compound & space group & case & theory & remark & result \\
\hline
bare Cu(100) & - & surface Cu atom (bonded to 8 Cu; level with the surface's top heavy atom; one of 16 alike) & r2SCAN+rVV10 & - & shortest Cu-Cu bond distance 2.49 Å; longest Cu–Cu bond 2.52 Å \\
wurtzite AlN & P63mc & Ga on Al's site next to a vacancy of N, charge -1, atom: Ga with 3 N at 2.01 to 2.04 Å, part of the defect & PBEsol ΔSCF on r2SCAN geometries & such values missed their lab check, which had only other elements & Ga 2p XPS chemical shift vs. Ga on the Al site (q = 0) -1.34 eV \\